First-principles data

[G0W0@ωB97X-D3(BJ)//ωB97X-D3(BJ)] gaseous SeOCl, name: chlorooxoselenium (remark: not checked against measurements): binding energy of occupied level 13 counted down from the HOMO, degenerate levels counted once = 21.7 eV, binding energy of occupied level 14 counted down from the HOMO, degenerate levels counted once = 26.2 eV, binding energy of occupied level 15 counted down from the HOMO, degenerate levels counted once = 30.8 eV, binding energy of occupied level 16 counted down from the HOMO, degenerate levels counted once = 31.6 eV